Computed values

When Li2CdSiS2Se2 (space group Fmm2) is calculated with MACE-MPA-0 (machine-learned potential), the ΔE$_f$ is -0.89 eV atom⁻¹.

When GaZnSbS (space group R3m, no. 160) is calculated with PET-OMat-S (machine-learned potential), the ΔE$_f$ is -0.37 eV atom⁻¹.